DFT results

| compound | space group | theory | K<sub>0</sub> [GPa] |
|---|---|---|---|
| Al<sub>5</sub>C<sub>3</sub>N | P6<sub>3</sub>mc | r2SCAN | 176 |
| Sr<sub>2</sub>Ni<sub>2</sub>Ge<sub>2</sub>N | C2/m | r2SCAN | 62 |